Calculated properties

Q: What does r²SCAN+rVV10 give for an isolated slab with 5 metal-atom layers built from bulk P42/nmc ZrO₂ in the (101) orientation (indices w.r.t. 3.6×3.6×5.2 Å cell, 1×2 in-plane repeat, clean) (remark: not checked against measurements)?
A: The effective coordination number (ECN) in cation layer 1 from the surface, top and bottom averaged is 5.6, the effective coordination number (ECN) in cation layer 2 from the surface, top and bottom averaged is 6.8 and the effective coordination number (ECN) in cation layer 3 from the surface, top and bottom averaged is 6.8.